First-principles data

According to r2SCAN+rVV10, a surface Zn atom (bonded to 3 O, and to C of the adsorbate; 1.5 Å below the adsorbate-free surface's top heavy atom) beside intact adsorbed MgCp2 on bare a-InGaZnO4 (at a coverage of 0.86/nm²) (remark: one small patch, and a learned potential made the glass; partly dissociated, with a bond stretched by over 18%; at best metastable, as a reacted form is lower) has a minimum Zn–O bond length of 1.95 Å, a d_max(Zn–O) of 2.07 Å and a zinc–carbon bond distance to the adsorbate of 2.15 Å.
According to r2SCAN+rVV10, a surface Zn atom (bonded to 4 O, and to Cl of the adsorbate; 1.0 Å below the adsorbate-free surface's top heavy atom) beside the adsorbed product of the step O-H* + MoO2Cl2 → O-MoO2Cl* + HCl on hydroxylated (0001) slab of wurtzite ZnO (bridging OH: 5.6 nm⁻²) (at a coverage of 0.92/nm²) (remark: the slab has an unscreened polarization field; the product may have lower forms) has a minimum Zn–O bond length of 1.99 Å, a d_max(Zn–O) of 2.23 Å and a zinc–chlorine bond distance to the adsorbate of 2.44 Å.